DFT results

HSE06 ΔSCF on r2SCAN geometries gives a P-for-Si substitution complexed with a H interstitial in beta-trisilicon tetranitride (P6₃/m, no. 176) (charge 0, atom: P with 3 N at 1.73 to 1.79 Å, part of the defect) (remark: such values missed their lab check, which had only other elements) a P 2p BE shift referenced to the phosphorus-on-silicon defect with charge +1 of -2.74 eV.

r2SCAN-D4//PBE0-D3(BJ) gives the gas-phase reaction Nb(NEt2)5 + H2O → Nb(NEt2)4(OH) + HNEt2 (remark: not checked against measurements; the barrier from the reactants' complex may be much higher) a single-step enthalpy of the transition state relative to separated reactants at 298 K of -3.1 kJ mol⁻¹.